DFT results

- Cl7INb3 (P3m1): r²SCAN+rVV10 mean Bader charge on niobium atoms 1.54 e, mean Bader charge on iodine atoms -0.26 e, mean Bader charge on chlorine atoms -0.62 e
- NSc3Zn3 (Fd-3m): DFT-r2SCAN mean Bader charge on scandium atoms 1.54 e, mean Bader charge on zinc atoms -0.81 e, mean Bader charge on nitrogen atoms -2.01 e
- IrK3Rh2Se6 (C2/m): DFT-r2SCAN mean Bader charge on potassium atoms 0.78 e, mean Bader charge on rhodium atoms 0.35 e, mean Bader charge on iridium atoms 0.27 e, mean Bader charge on selenium atoms -0.55 e
- Y6NiRu (Pmc21): DFT-r2SCAN mean Bader charge on yttrium atoms 0.96 e, mean Bader charge on nickel atoms -2.65 e, mean Bader charge on ruthenium atoms -3.09 e
- As3La6SbTe2 (C2/m): r²SCAN+rVV10 mean Bader charge on lanthanum atoms 1.61 e, mean Bader charge on antimony atoms -1.63 e, mean Bader charge on arsenic atoms -1.77 e, mean Bader charge on tellurium atoms -1.34 e
- MnRhGe (P-62m): DFT-r2SCAN mean Bader charge on manganese atoms 0.88 e, mean Bader charge on rhodium atoms -0.68 e, mean Bader charge on germanium atoms -0.19 e
- I6SSn4 (C2/m): r²SCAN+rVV10 mean Bader charge on tin atoms 1.01 e, mean Bader charge on sulfur atoms -1.01 e, mean Bader charge on iodine atoms -0.50 e
- Ga3Ni2Rh (P4/mmm): DFT-r2SCAN mean Bader charge on nickel atoms -0.34 e, mean Bader charge on rhodium atoms -0.68 e, mean Bader charge on gallium atoms 0.45 e
- La4Pd12Si (Im-3m): DFT-r2SCAN mean Bader charge on lanthanum atoms 1.55 e, mean Bader charge on palladium atoms -0.57 e, mean Bader charge on silicon atoms 0.66 e
- BaMn2O7Si2 (C2/c): r²SCAN+U mean Bader charge on barium atoms 1.69 e, mean Bader charge on manganese atoms 1.52 e, mean Bader charge on silicon atoms 3.30 e, mean Bader charge on oxygen atoms -1.62 e
- ClCsNO4Tc (P2_12_12_1): DFT-r2SCAN mean Bader charge on cesium atoms 0.92 e, mean Bader charge on technetium atoms 2.16 e, mean Bader charge on oxygen atoms -0.48 e, mean Bader charge on nitrogen atoms -0.61 e, mean Bader charge on chlorine atoms -0.56 e
- Ba5MnN5 (C2/m): DFT-r2SCAN mean Bader charge on barium atoms 1.24 e, mean Bader charge on manganese atoms 1.54 e, mean Bader charge on nitrogen atoms -1.51 e
- RhCuGa2 (Cmme): DFT-r2SCAN mean Bader charge on rhodium atoms -0.75 e, mean Bader charge on copper atoms -0.10 e, mean Bader charge on gallium atoms 0.42 e
- Ba3LuO9Ru2 (P6_3/mmc): DFT-r2SCAN mean Bader charge on barium atoms 1.61 e, mean Bader charge on lutetium atoms 2.17 e, mean Bader charge on ruthenium atoms 1.93 e, mean Bader charge on oxygen atoms -1.21 e
- La3CuSn2 (Pnma): DFT-r2SCAN mean Bader charge on lanthanum atoms 1.29 e, mean Bader charge on copper atoms -0.70 e, mean Bader charge on tin atoms -1.58 e
- Fr2PdAs2 (Cmcm): r²SCAN+rVV10 mean Bader charge on francium atoms 0.73 e, mean Bader charge on palladium atoms -0.28 e, mean Bader charge on arsenic atoms -0.59 e
- Cs4PbS3 (P2_1): r²SCAN+rVV10 mean Bader charge on cesium atoms 0.77 e, mean Bader charge on lead atoms 0.63 e, mean Bader charge on sulfur atoms -1.24 e
- Ag5SbTe6 (C2/m): r²SCAN+rVV10 mean Bader charge on silver atoms 0.19 e, mean Bader charge on antimony atoms 0.57 e, mean Bader charge on tellurium atoms -0.25 e
- Bi4CuLa2 (P-4m2): r²SCAN+rVV10 mean Bader charge on lanthanum atoms 1.47 e, mean Bader charge on copper atoms -0.31 e, mean Bader charge on bismuth atoms -0.66 e
- CrRuIrAl (F-43m): DFT-r2SCAN mean Bader charge on chromium atoms 1.04 e, mean Bader charge on ruthenium atoms -1.08 e, mean Bader charge on iridium atoms -2.08 e, mean Bader charge on aluminum atoms 2.13 e
- SrPdTeO6 (P312): DFT-r2SCAN mean Bader charge on strontium atoms 1.72 e, mean Bader charge on palladium atoms 1.52 e, mean Bader charge on tellurium atoms 3.38 e, mean Bader charge on oxygen atoms -1.10 e
- Ga4IrRh3Sr2 (P-4m2): DFT-r2SCAN mean Bader charge on strontium atoms 1.40 e, mean Bader charge on rhodium atoms -0.96 e, mean Bader charge on iridium atoms -1.12 e, mean Bader charge on gallium atoms 0.30 e
- Ga4YZr2 (I4/mmm): DFT-r2SCAN mean Bader charge on yttrium atoms 1.59 e, mean Bader charge on zirconium atoms 1.09 e, mean Bader charge on gallium atoms -0.94 e
- Er2Se6TbTl3 (C2/m): r²SCAN+rVV10 mean Bader charge on thallium atoms 0.58 e, mean Bader charge on terbium atoms 1.87 e, mean Bader charge on erbium atoms 1.89 e, mean Bader charge on selenium atoms -1.23 e
- Y2Ir4AlSi3 (P-4m2): DFT-r2SCAN mean Bader charge on yttrium atoms 1.83 e, mean Bader charge on iridium atoms -2.18 e, mean Bader charge on aluminum atoms 2.02 e, mean Bader charge on silicon atoms 1.01 e
- Zr2Se2S (C2/m): DFT-r2SCAN mean Bader charge on zirconium atoms 1.85 e, mean Bader charge on selenium atoms -1.20 e, mean Bader charge on sulfur atoms -1.31 e
- Pt4RhZn5 (P4/mmm): DFT-r2SCAN mean Bader charge on rhodium atoms -0.48 e, mean Bader charge on platinum atoms -0.68 e, mean Bader charge on zinc atoms 0.64 e
- AsAu2CsSe4 (I222): r²SCAN+rVV10 mean Bader charge on cesium atoms 0.81 e, mean Bader charge on gold atoms -0.01 e, mean Bader charge on arsenic atoms 0.64 e, mean Bader charge on selenium atoms -0.35 e
- Cu2GeLaSi (I4mm): DFT-r2SCAN mean Bader charge on lanthanum atoms 1.52 e, mean Bader charge on copper atoms -0.23 e, mean Bader charge on germanium atoms -0.67 e, mean Bader charge on silicon atoms -0.39 e
- P2SbY4 (Cmcm): r²SCAN+rVV10 mean Bader charge on yttrium atoms 1.57 e, mean Bader charge on antimony atoms -1.99 e, mean Bader charge on phosphorus atoms -2.14 e
- FeNb4Ni (P4/mcc): DFT-r2SCAN mean Bader charge on niobium atoms 0.55 e, mean Bader charge on iron atoms -1.05 e, mean Bader charge on nickel atoms -1.17 e
- Na2PdAuIn4 (Amm2): DFT-r2SCAN mean Bader charge on sodium atoms 0.81 e, mean Bader charge on palladium atoms -0.98 e, mean Bader charge on gold atoms -1.17 e, mean Bader charge on indium atoms 0.13 e